{"formula": "gas-phase ion-pair formation e⁻ + TaMeCl → TaCl⁺ + CH3⁻ + e⁻", "xc": "r2SCAN-D4//ωB97X-D3(BJ)", "remark": "not checked against measurements; a ground state's spin is unsure", "0 K thermochemical limit for the reaction [eV]": 10.49}